CuGe2As3 (space group No. 9), (101) surface plane, slab: large | RPBE | RPBE-calculated adsorption energy E_ads for CH3: 0.18 eV
GaCoMn (space group No. 107), (001) surface plane, slab: large | RPBE | RPBE-calculated adsorption energy E_ads for CH3: 0.52 eV
Co5O8 (space group No. 216), (100) surface plane | RPBE | RPBE-calculated adsorption energy E_ads for CH3: 0.68 eV
SnPdPr (space group No. 189), (11-21) surface plane | RPBE | RPBE-calculated adsorption energy E_ads for CH3: 0.66 eV
Pr4Mg3Rh2 (space group P2/m), (001) surface, slab: large | RPBE | RPBE-calculated adsorption energy E_ads for CH3: 0.63 eV
Ga4Pt4Rb (space group No. 87), (100) surface plane | RPBE (remark: relaxed again to a volume 11% larger than its try's) | RPBE-calculated adsorption energy E_ads for CH3: 0.81 eV
NiAs-type scandium monotelluride (space group No. 194), (10-10) surface plane | RPBE | RPBE-calculated adsorption energy E_ads for CH3: 0.44 eV